With r2SCAN, we obtain for tetragonal In4YCa3 (space group P4/mmm) a shortest Y–In bond length of 3.26 angstrom and a shortest Ca–In bond length of 3.31 angstrom. Calculations on RbYMgBr6 (space group P-31c) with r²SCAN+rVV10 yield a shortest Mg–Br bond length of 2.68 angstrom, a shortest Y–Br bond length of 2.79 angstrom and a shortest Rb–Br bond length of 3.37 angstrom. Calculations on tetragonal Sn2IrRhCa (space group P4/nmm) with r2SCAN yield a shortest Ir–Sn bond length of 2.59 angstrom, a shortest Rh–Sn bond length of 2.61 angstrom and a shortest Ca–Sn bond length of 3.40 angstrom. With r2SCAN, we obtain for hexagonal GaZr4C2Sb (space group P-6m2) a shortest Zr–C bond length of 2.32 angstrom, a shortest Zr–Ga bond length of 2.97 angstrom and a shortest Zr–Sb bond length of 3.04 angstrom. With r2SCAN, we obtain for tetragonal W3V2Ta (space group P4/mmm) a shortest V–W bond length of 2.66 angstrom and a shortest Ta–W bond length of 2.77 angstrom. With r²SCAN+U, we obtain for tetragonal VCr2O6 (space group P42/mnm) a shortest V–O bond length of 1.86 angstrom and a shortest Cr–O bond length of 1.91 angstrom. Calculations on tetragonal AuAg2Ca5 (space group I4/mcm) with r2SCAN yield a d_NN(Ag–Ag) of 2.75 angstrom, a shortest Ca–Ag bond length of 3.09 angstrom and a shortest Ca–Au bond length of 3.28 angstrom. Calculations on tetragonal AcSbOS2 (space group P4/nmm) with r²SCAN+rVV10 yield a shortest Sb–S bond length of 2.38 angstrom and a shortest Ac–O bond length of 2.44 angstrom. Calculations on rhombohedral Ni15Mg2Ca2 (space group R-3m) with r2SCAN yield a d_NN(Ni–Ni) of 2.38 angstrom, a shortest Mg–Ni bond length of 2.53 angstrom and a shortest Ca–Ni bond length of 2.92 angstrom. Calculations on hexagonal Nb10SrSiO19 (space group P63) with r2SCAN yield a shortest Si–O bond length of 1.62 angstrom, a shortest Nb–O bond length of 1.97 angstrom and a shortest Sr–O bond length of 2.74 angstrom. Calculations on monoclinic AcCe2Na3Te6 (space group C2/m) with r²SCAN+rVV10 yield a shortest Ce–Te bond length of 3.20 angstrom, a shortest Na–Te bond length of 3.21 angstrom and a shortest Ac–Te bond length of 3.30 angstrom. With r2SCAN, we obtain for SrZnOS (space group Cmc21) a shortest Zn–O bond length of 1.92 angstrom, a shortest Sr–O bond length of 2.41 angstrom and a shortest Zn–S bond length of 2.41 angstrom. With r²SCAN+rVV10, we obtain for monoclinic RbO6F2 (space group C2/m) a d_NN(O–O) of 1.19 angstrom, a shortest O–F bond length of 2.25 angstrom and a shortest Rb–F bond length of 2.65 angstrom. With r2SCAN, we obtain for Ag2Au8In (space group C2/m) a d_NN(Au–Au) of 2.79 angstrom, a shortest Au–In bond length of 2.83 angstrom and a shortest Ag–Au bond length of 2.85 angstrom. With r2SCAN, we obtain for orthorhombic GaCo2La2 (space group Immm) a shortest Co–Ga bond length of 2.48 angstrom and a shortest La–Co bond length of 2.95 angstrom. Calculations on tetragonal FeW4V5 (space group P4/mmm) with r2SCAN yield a shortest V–Fe bond length of 2.59 angstrom and a shortest V–W bond length of 2.64 angstrom.